Computed values

[harmonic transition-state theory on RPBE//rev-vdW-DF2] the reaction Ru(cymene)(tmm)* → Ru(CH2C(CH)CH2)(cymene)* + H* on Ru(0001), cymene: p-cymene, tmm: trimethylenemethane (remark: the path may rise further; only an estimate, as no saddle converged): base-10 logarithm of the per-site reverse rate constant in s⁻¹ at 300 °C and unit coverages = -12.7, log10 of the reactive sticking coefficient at 300 °C = -14.1
[harmonic transition-state theory on RPBE//rev-vdW-DF2] Al(CH3)Cl2* → AlCl2* + CH3* on Mo(110) (remark: no saddle, as the path falls straight to the products; a reactant or product has no intact minimum; further bonds break past the saddle): base-10 logarithm of the per-site reverse rate constant in s⁻¹ at 300 °C and unit coverages = 7.3
[harmonic transition-state theory on optB88-vdW//rev-vdW-DF2] decomposition of adsorbed CO2 to adsorbed CO and adsorbed O on silicon-terminated tetragonal MoSi2(112) with 12.1 preadsorbed oxygen atoms per square nanometer, 1.24 nm² cell (remark: the same calculation in rev-vdW-DF2 missed its lab check on clean surfaces' barriers; the surface itself rearranges; the layer rearranges into a higher form than its reference, and a lower one may exist; the layer has a lower arrangement that the search missed; the barrier may be too high, as the path starts above the reactants' lowest state; may include a further rebuilding of the surface): base-10 logarithm of the per-site reverse rate constant in s⁻¹ at 300 °C and unit coverages = 4.7